- the gas-phase abstraction TaI5 + GeH3 → TaI4 + GeH3I: collision theory for hard spheres 5 Å across (remark: not checked against measurements; no saddle was found, and the real rate may be far lower) upper bound on log10(k_∞/cm³ molecule⁻¹ s⁻¹) at 100 °C -9.6, upper bound on log10(k_∞/cm³ molecule⁻¹ s⁻¹) at 200 °C -9.5, upper bound on log10(k_∞/cm³ molecule⁻¹ s⁻¹) at 300 °C -9.5, upper bound on log10(k_∞/cm³ molecule⁻¹ s⁻¹) at 400 °C -9.4